Calculated properties

GaBAsSb (space group Pmm2)
functional: OFR2
formation enthalpy: 0.10 eV atom⁻¹